Computed values

| Crystal | Symmetry | System | Theory | Calculated E_g [eV] |
|---|---|---|---|---|
| Al2CuCo | P4/mmm, tetragonal | under an applied pressure of 8 GPa | DFT-PBEsol | 0.00 |
| AlBN2 | - | two-dimensional (2D) nanosheet | DFT-PBE | 3.31 |
| Hf2PbCaO6 | Amm2, orthorhombic | under an applied pressure of 10 GPa | HSE06@PBE | 4.08 |
| Mo2SSe3 | - | sheet, +1.6% biaxial strain in its plane | HSE06@PBE | 1.75 |
| ScInO3 | P63/mmc, hexagonal | - | DFT-HSE06 | 3.95 |
| In3Ga4AlTe8 | P3m1 | - | HSE06@PBE | 0.71 |
| BiSbSe3 | Cc, monoclinic | ε_biax = +1% in the (100) plane | WC | 0.25 |
| MgSn5O6 | Cm | - | DFT-r2SCAN | 0.91 |